DFT results

1. CuSnSbSe₃ (P2₁/m), neutral Sb antisite on the Se site (next to 3 Cu), 24-atom cell: rev-vdW-DF2 calculated E_LUMO − E_HOMO 0.000 eV
2. Mg₃WN₃ (Cmcm), substitutional O on the N site (site 1 of 2), 4.17% O: TASK calculated E_LUMO − E_HOMO 0.000 eV
3. two-layer pseudowollastonite (calcium metasilicate), substitutional Bi on the Si site (site 1 of 2), 1 in 6: GW (G0W0 from r2SCAN) calculated E_LUMO − E_HOMO 3.323 eV
4. lead diselenide (I4/mcm), substitutional Ge on the Se site, 1 in 16: HSE06 calculated E_LUMO − E_HOMO 0.000 eV
5. chalcopyrite copper gallium selenide (I-42d), substitutional Mo on the Cu site, 1 in 8: PBEsol calculated E_LUMO − E_HOMO 0.000 eV
6. ZrSnS₂Se₂ (P-1): LDA calculated E_LUMO − E_HOMO 0.000 eV
7. In₆N₄PAs (P3m1), substitutional O on the N site (site 3 of 4), 1 in 12: HSE06 calculated E_LUMO − E_HOMO 0.000 eV
8. Mn₂CoAl (F-43m), substitutional Mg on the Mn site (next to 4 Co and 4 Mn), 1 in 16: HSE06 (remark: doubtful: the moment doesn't fit the electron count, so bands are partly filled on this k-mesh) calculated E_LUMO − E_HOMO 0.000 eV, total spin magnetic moment of the cell 62.01 Bohr magnetons, largest single-site spin moment (m_max) 3.756 Bohr magnetons